| Formula | Case | Theory | Remark | Result |
|---|---|---|---|---|
| am-InGaZnO₄ | Ga atom (neighbours O at 1.83, 1.86, 1.86 and 1.87 Å; nearest metal Zn at 2.81 Å; 2.53 Å from the defect) at interstitial H (charge 0; as H on metal; nearest metals Zn at 2.0 Å, Ga at 2.3 Å, Ga at 2.5 Å, Zn at 2.6 Å and Zn at 2.7 Å) | DFT-r2SCAN | a learned potential made the glass; the structure isn't a minimum in HSE06; this form is never the stable one in HSE06 | site-projected s spin magnetisation (PAW sphere) -0.002 electrons; spin-up minus spin-down p occupancy of the atom's PAW sphere -0.003 electrons; l = 2 spin population in the atom's PAW augmentation sphere 0.001 electrons |
| gallium zinc oxide (amorphous, 5 Ga per 1 Zn) | Ga atom (neighbours O at 1.87, 1.94, 2.02 and 2.04 Å; H at 1.68 Å; nearest metal Ga at 3.02 Å; 1.68 Å from the defect) at an O vacancy holding one H (charge 0; as H on metal; the missing O was bonded to 3 Ga; nearest metals Ga at 1.5 Å, Ga at 1.8 Å, Ga at 2.1 Å, Ga at 3.2 Å and Ga at 3.7 Å) | DFT-r2SCAN | a learned potential made the glass; this form is never the stable one in HSE06 | site-projected s spin magnetisation (PAW sphere) 0.022 electrons; spin-up minus spin-down p occupancy of the atom's PAW sphere 0.035 electrons; l = 2 spin population in the atom's PAW augmentation sphere 0.008 electrons |
| gallium zinc oxide (amorphous, 1 Ga per 5 Zn) | H atom (neighbours Zn at 1.69 Å (which has 3 O), Zn at 1.70 Å (4 O); nearest O at 2.44 and 2.62 Å) at interstitial H (charge 0; as H on metal; nearest metals Zn at 1.7 Å, Zn at 1.7 Å, Ga at 2.9 Å, Zn at 3.0 Å and Zn at 3.1 Å) | HSE06 on r²SCAN geometries | a learned potential made the glass; the structure isn't a minimum in HSE06; this form is never the stable one in HSE06 | site-projected s spin magnetisation (PAW sphere) 0.135 electrons |
| amorphous phase of In-Ga-Zn-O with 1:2:1 cation stoichiometry | O atom (neighbours Zn at 1.91 Å (which has 4 O), Ga at 1.93 Å (4 O), Zn at 2.14 Å (5 O), In at 2.15 Å (6 O); 3.28 Å from the defect) at an O vacancy (charge +1; the missing O was bonded to 1 In, 1 Ga and 1 Zn; nearest metals Ga at 2.0 Å, Zn at 2.0 Å, In at 2.9 Å, Ga at 3.1 Å and Ga at 3.2 Å) | DFT-r2SCAN | a learned potential made the glass; this form is never the stable one in HSE06 | site-projected s spin magnetisation (PAW sphere) 0.003 electrons; spin-up minus spin-down p occupancy of the atom's PAW sphere 0.038 electrons |
| amorphous phase of In-Ga-Zn-O with 1:1:4 cation stoichiometry | O atom (neighbours Ga at 1.84 Å (which has 4 O), Zn at 1.86 Å (3 O), In at 2.14 Å (5 O); 2.74 Å from the defect) at an O vacancy (charge +1; the missing O was bonded to 1 In and 3 Zn; nearest metals Zn at 1.7 Å, Zn at 1.7 Å, Zn at 1.9 Å, In at 2.4 Å and Ga at 3.6 Å) | DFT-r2SCAN | a learned potential made the glass; this form is never the stable one in HSE06 | site-projected s spin magnetisation (PAW sphere) 0.003 electrons; spin-up minus spin-down p occupancy of the atom's PAW sphere 0.049 electrons |
| amorphous In-Ga-Zn oxide (In:Ga:Zn = 3:2:1) | In atom (neighbours O at 2.11, 2.13, 2.15, 2.21, 2.22 and 2.37 Å; nearest metal Ga at 3.05 Å; 4.21 Å from the defect) at interstitial H (charge 0; as H on metal; nearest metals Zn at 1.7 Å, Ga at 2.5 Å, In at 2.8 Å, Ga at 2.9 Å and In at 2.9 Å) | DFT-r2SCAN | a learned potential made the glass; this form is never the stable one in HSE06 | site-projected s spin magnetisation (PAW sphere) -0.002 electrons; spin-up minus spin-down p occupancy of the atom's PAW sphere -0.001 electrons; l = 2 spin population in the atom's PAW augmentation sphere 0.001 electrons |
| amorphous phase of In-Ga-Zn-O with 2:3:1 cation stoichiometry | Ga atom (neighbours O at 1.82, 1.84, 1.88 and 1.88 Å; nearest metal Zn at 3.01 Å; 2.92 Å from the defect) at interstitial H (charge 0; as H on metal; nearest metals Zn at 1.8 Å, Ga at 2.6 Å, Ga at 2.7 Å, Ga at 2.9 Å and Zn at 3.1 Å) | DFT-r2SCAN | a learned potential made the glass; this form is never the stable one in HSE06 | site-projected s spin magnetisation (PAW sphere) -0.001 electrons; spin-up minus spin-down p occupancy of the atom's PAW sphere -0.002 electrons; l = 2 spin population in the atom's PAW augmentation sphere 0.000 electrons |
| gallium zinc oxide (amorphous, 2 Ga per 1 Zn) | O atom (neighbours Ga at 1.82 Å (which has 4 O), Ga at 1.90 Å (3 O), Ga at 1.90 Å (4 O); 2.93 Å from the defect) at an O vacancy holding one H (charge 0; as H on metal; the missing O was bonded to 3 Ga; nearest metals Ga at 1.6 Å, Ga at 1.9 Å, Ga at 2.1 Å, Ga at 3.6 Å and Ga at 3.6 Å) | HSE06 on r²SCAN geometries | a learned potential made the glass; this form is never the stable one in HSE06 | site-projected s spin magnetisation (PAW sphere) 0.010 electrons; spin-up minus spin-down p occupancy of the atom's PAW sphere 0.074 electrons |
| am-Ga₂O₃ | Ga atom (neighbours O at 1.87, 1.90 and 1.90 Å; H at 1.72 Å; nearest metal Ga at 2.89 Å; 1.57 Å from the defect) at an O vacancy holding one H (charge 0; as H on metal; the missing O was bonded to 3 Ga; nearest metals Ga at 1.6 Å, Ga at 2.0 Å, Ga at 2.1 Å, Ga at 3.3 Å and Ga at 3.4 Å) | LAK on r²SCAN geometries | a learned potential made the glass; this form is never the stable one in HSE06 | site-projected s spin magnetisation (PAW sphere) 0.028 electrons; spin-up minus spin-down p occupancy of the atom's PAW sphere 0.029 electrons; l = 2 spin population in the atom's PAW augmentation sphere 0.015 electrons |
| amorphous phase of In-Ga-Zn-O with 1:4:1 cation stoichiometry | H atom (neighbours Ga at 1.62 Å (which has 3 O), Ga at 1.81 Å (4 O); nearest O at 2.55 and 2.64 Å; H at 2.25 Å) at an O vacancy holding two H (charge +1; as two H on metals; the missing O was bonded to 3 Ga and 1 Zn; nearest metals Ga at 1.8 Å, Ga at 2.0 Å, Ga at 2.4 Å, Zn at 2.5 Å and Ga at 3.5 Å) | HSE06 on r²SCAN geometries | a learned potential made the glass; the structure isn't a minimum in HSE06; this form is never the stable one in HSE06 | site-projected s spin magnetisation (PAW sphere) 0.007 electrons |
| amorphous phase of In-Ga-Zn-O with 1:3:2 cation stoichiometry | In atom (neighbours O at 2.09, 2.10, 2.22, 2.42 and 2.47 Å; nearest metal Zn at 3.14 Å; 2.26 Å from the defect) with the most spin in its sphere at an O vacancy (charge +1; the missing O was bonded to 1 In, 1 Ga and 1 Zn; nearest metals In at 2.3 Å, Zn at 2.3 Å, Ga at 2.6 Å, Zn at 3.2 Å and Ga at 3.6 Å) | LAK on r²SCAN geometries | a learned potential made the glass; it may ionize in a larger cell; this form is never the stable one in HSE06 | site-projected s spin magnetisation (PAW sphere) 0.076 electrons; spin-up minus spin-down p occupancy of the atom's PAW sphere 0.052 electrons; l = 2 spin population in the atom's PAW augmentation sphere 0.012 electrons |
| amorphous phase of In-Ga-Zn-O with 3:1:1 cation stoichiometry | In atom (neighbours O at 2.07, 2.12 and 2.15 Å; nearest metal Ga at 3.15 Å; 1.52 Å from the defect) with the most spin in its sphere at an O vacancy (charge +1; the missing O was bonded to 2 In and 1 Zn; nearest metals In at 1.5 Å, In at 2.5 Å, Zn at 2.7 Å, Ga at 3.2 Å and In at 3.5 Å) | LAK on r²SCAN geometries | a learned potential made the glass; this form is never the stable one in HSE06 | site-projected s spin magnetisation (PAW sphere) 0.211 electrons; spin-up minus spin-down p occupancy of the atom's PAW sphere 0.108 electrons; l = 2 spin population in the atom's PAW augmentation sphere -0.012 electrons |
| gallium zinc oxide (amorphous, 1 Ga per 1 Zn) | Zn atom (neighbours O at 1.88, 1.99, 2.04 and 2.13 Å; nearest metal Zn at 2.75 Å; 5.11 Å from the defect) at an O vacancy (charge +1; the missing O was bonded to 2 Ga and 1 Zn; nearest metals Zn at 1.9 Å, Ga at 2.1 Å, Ga at 2.3 Å, Ga at 3.2 Å and Zn at 3.2 Å) | LAK on r²SCAN geometries | a learned potential made the glass; it may ionize in a larger cell; this form is never the stable one in HSE06 | site-projected s spin magnetisation (PAW sphere) 0.005 electrons; spin-up minus spin-down p occupancy of the atom's PAW sphere 0.002 electrons; l = 2 spin population in the atom's PAW augmentation sphere 0.002 electrons |
| amorphous In-Ga-Zn oxide (In:Ga:Zn = 4:2:3) | In atom (neighbours O at 2.05, 2.12, 2.14, 2.18 and 2.53 Å; nearest metal Zn at 3.13 Å; 2.11 Å from the defect) at an O vacancy (charge +1; the missing O was bonded to 1 In, 1 Ga and 1 Zn; nearest metals Ga at 1.7 Å, Zn at 1.9 Å, In at 2.1 Å, In at 3.2 Å and Ga at 3.3 Å) | LAK on r²SCAN geometries | a learned potential made the glass; this form is never the stable one in HSE06 | site-projected s spin magnetisation (PAW sphere) -0.001 electrons; spin-up minus spin-down p occupancy of the atom's PAW sphere 0.004 electrons; l = 2 spin population in the atom's PAW augmentation sphere 0.009 electrons |
| indium gallium oxide (amorphous, 1 In per 1 Ga) | Ga atom (neighbours O at 1.81, 1.83 and 1.90 Å; nearest metal Ga at 2.88 Å; 1.77 Å from the defect) with the most spin in its sphere at an O vacancy (charge +1; the missing O was bonded to 1 In and 2 Ga; nearest metals Ga at 1.8 Å, Ga at 1.9 Å, In at 2.3 Å, In at 3.5 Å and Ga at 3.6 Å) | HSE06 on r²SCAN geometries | a learned potential made the glass; this form is never the stable one in HSE06 | site-projected s spin magnetisation (PAW sphere) 0.058 electrons; spin-up minus spin-down p occupancy of the atom's PAW sphere 0.084 electrons; l = 2 spin population in the atom's PAW augmentation sphere 0.014 electrons |
| amorphous phase of In-Ga-Zn-O with 3:1:2 cation stoichiometry | In atom (neighbours O at 2.08, 2.08, 2.11 and 2.14 Å; H at 1.97 Å; nearest metal In at 3.00 Å; 1.97 Å from the defect) at interstitial H (charge 0; as H on metal; nearest metals Zn at 1.9 Å, In at 2.0 Å, Ga at 2.6 Å, In at 2.9 Å and Zn at 3.0 Å) | LAK on r²SCAN geometries | a learned potential made the glass; the structure isn't a minimum in HSE06; this form is never the stable one in HSE06 | site-projected s spin magnetisation (PAW sphere) -0.007 electrons; spin-up minus spin-down p occupancy of the atom's PAW sphere 0.002 electrons; l = 2 spin population in the atom's PAW augmentation sphere 0.021 electrons |
| amorphous In-Ga-Zn oxide (In:Ga:Zn = 2:1:2) | In atom (neighbours O at 2.05, 2.13, 2.17, 2.17 and 2.33 Å; nearest metal Ga at 2.99 Å; 4.63 Å from the defect) at an O vacancy holding one H (charge 0; as H on metal; the missing O was bonded to 3 In and 1 Ga; nearest metals Ga at 1.8 Å, In at 2.4 Å, In at 2.5 Å, In at 2.6 Å and Ga at 3.4 Å) | HSE06 on r²SCAN geometries | a learned potential made the glass; it may ionize in a larger cell; this form is never the stable one in HSE06 | site-projected s spin magnetisation (PAW sphere) 0.006 electrons; spin-up minus spin-down p occupancy of the atom's PAW sphere 0.000 electrons; l = 2 spin population in the atom's PAW augmentation sphere 0.000 electrons |
| gallium zinc oxide (amorphous, 1 Ga per 2 Zn) | O atom (neighbours Ga at 1.83 Å (which has 4 O), Zn at 1.90 Å (5 O), Zn at 1.94 Å (4 O); 2.51 Å from the defect) at interstitial H (charge 0; as H on metal; nearest metals Zn at 1.7 Å, Zn at 1.9 Å, Zn at 2.9 Å, Zn at 3.0 Å and Ga at 3.1 Å) | DFT-r2SCAN | a learned potential made the glass; this form is never the stable one in HSE06 | site-projected s spin magnetisation (PAW sphere) 0.005 electrons; spin-up minus spin-down p occupancy of the atom's PAW sphere 0.157 electrons |
| amorphous In-Ga-Zn oxide (In:Ga:Zn = 1:3:6) | Zn atom (neighbours O at 1.93, 1.94, 2.00 and 2.01 Å; nearest metal Zn at 2.95 Å; 4.66 Å from the defect) at an O vacancy (charge +1; the missing O was bonded to 1 Ga and 3 Zn; nearest metals Zn at 1.7 Å, Zn at 2.0 Å, Zn at 2.6 Å, Ga at 2.7 Å and Ga at 3.4 Å) | DFT-r2SCAN | a learned potential made the glass; this form is never the stable one in HSE06 | site-projected s spin magnetisation (PAW sphere) 0.002 electrons; spin-up minus spin-down p occupancy of the atom's PAW sphere 0.001 electrons; l = 2 spin population in the atom's PAW augmentation sphere 0.001 electrons |
| indium zinc oxide (amorphous, 1 In per 3 Zn) | O atom (neighbours Zn at 1.94 Å (which has 4 O), Zn at 2.05 Å (4 O), Zn at 2.07 Å (4 O), In at 2.30 Å (5 O); 2.68 Å from the defect) at an O vacancy (charge +1; the missing O was bonded to 2 In and 2 Zn; nearest metals Zn at 1.8 Å, Zn at 2.3 Å, In at 2.4 Å, In at 2.6 Å and Zn at 2.8 Å) | DFT-r2SCAN | a learned potential made the glass; it may ionize in a larger cell; this form is never the stable one in HSE06 | site-projected s spin magnetisation (PAW sphere) 0.008 electrons; spin-up minus spin-down p occupancy of the atom's PAW sphere 0.028 electrons |
| amorphous In-Ga oxide (In:Ga = 1:2) | In atom (neighbours O at 2.11, 2.12, 2.12 and 2.30 Å; nearest metal Ga at 2.88 Å; 3.34 Å from the defect) at an O vacancy holding one H (charge 0; as H on metal; the missing O was bonded to 1 In and 2 Ga; nearest metals Ga at 1.6 Å, Ga at 1.7 Å, In at 2.9 Å, Ga at 3.1 Å and Ga at 3.2 Å) | DFT-r2SCAN | a learned potential made the glass; this form is never the stable one in HSE06 | site-projected s spin magnetisation (PAW sphere) 0.043 electrons; spin-up minus spin-down p occupancy of the atom's PAW sphere 0.051 electrons; l = 2 spin population in the atom's PAW augmentation sphere 0.017 electrons |